DFT results

Li<sub>4</sub>Sn<sub>3</sub>Se<sub>8</sub>(0001) surface (space group No. 166) by r²SCAN (remark: may be polar) => γ<sub>surf</sub> 0.31 J m-2